Calculated properties

rhombohedral RbCuF₆ in No. 166 / optB88-vdW / E_f: -1.59 eV per atom
orthorhombic CI₄ in No. 43 / r2SCAN+D3(BJ) (remark: doubtful) / harmonic mean of the directional hole effective masses: 1.786 m_0